{"formula": "Gd2HgC2", "sg": "C2/c", "xc": "hybrid DFT (HSE06)", "calculated energy gap [eV]": 0.00}
{"formula": "Li4PtTiO6", "sg": "C2", "xc": "DFT (r2SCAN)", "calculated energy gap [eV]": 2.63}
{"formula": "PdSnGe", "sg": "F-43m", "xc": "hybrid DFT (HSE06)", "calculated energy gap [eV]": 0.00}
{"formula": "K2Ba3Cu2Sb2S10", "sg": "C2/m", "xc": "hybrid DFT (HSE06)", "calculated energy gap [eV]": 2.25}
{"formula": "chlorothiazide (C7H6O4N3S2Cl)", "sg": "P1", "xc": "hybrid DFT (HSE06)", "calculated energy gap [eV]": 4.47}
{"formula": "Sr2CuO2I", "sg": "R-3m", "xc": "hybrid DFT (HSE06)", "calculated energy gap [eV]": 4.07}
{"formula": "CsRb2Al3F12", "sg": "R-3m", "xc": "hybrid DFT (HSE06)", "calculated energy gap [eV]": 8.61}
{"formula": "Ag5Co2F12", "sg": "C2/m", "xc": "hybrid DFT (HSE06)", "calculated energy gap [eV]": 1.56}
{"formula": "Ac2IF5", "sg": "Immm", "xc": "hybrid DFT (HSE06)", "calculated energy gap [eV]": 5.78}
{"formula": "Na2In2B2P4O16(OH)2", "sg": "P21/c", "xc": "DFT (r2SCAN)", "calculated energy gap [eV]": 5.18}
{"formula": "Zr2RhIr3Si4", "sg": "P-4m2", "xc": "hybrid DFT (HSE06)", "calculated energy gap [eV]": 0.00}
{"formula": "AcHBrCl", "sg": "R3m", "xc": "hybrid DFT (HSE06)", "calculated energy gap [eV]": 5.52}